DFT results

At the r2SCAN level, 4H-Ge [P63/mmc] (+1.2% biaxial strain in the (11-20) plane) shows an energy relative to the unstrained cell of 3.459 meV/atom and a mean in-plane stress, positive in tension of 1.983 GPa.
At the r2SCAN level, MgTiN2 [R-3m] (+1% biaxial strain in the (0001) plane) shows an energy relative to the unstrained cell of 3.263 meV/atom and a mean in-plane stress, positive in tension of 5.608 GPa.
According to r2SCAN, Sc2ZnPd [Fm-3m, #225] has a density of states within about 0.2 eV of the Fermi level of 0.590 states/eV per atom, a mean Fermi velocity of 5.341 10⁵ m/s, a Drude plasma energy (mean over directions) of 5.047 eV and a resistivity times mean free path, ρλ (mean over directions) of 11.05 10⁻¹⁶ Ω m².
At the mBJ level, Sr2PtSe [R-3m, #166] shows a calculated smallest direct gap of 1.701 eV.
According to rev-vdW-DF2, BSe [P-3m1, #164] (at the lattice parameters of BS) has a calculated smallest direct gap of 3.319 eV.
At the PET-MAD-S 1.6 (machine-learned potential) level, Ca3Ag2Zn [Cmmm, #65] shows a bulk modulus of 41 GPa.
Measurements on unstrained Ta2O5 (β (orthorhombic)) find a density of 8.18 g/cm³ (296 K). At the r2SCAN level, Ta2O5 [Pmmn, #59] (+1.5% isotropic strain within the (001) plane) shows a lattice constant a of 3.894 Å, a lattice constant b of 13.20 Å, a lattice constant c of 3.852 Å, a density of 7.413 g/cm³, a mean distance to the nearest neighbour of 1.950 Å and a shortest distance from O to its first shell of neighbours of 1.922 Å.
At the HSE06 level, NbOsSb [F-43m] shows a volume of 19.5 Å³/atom.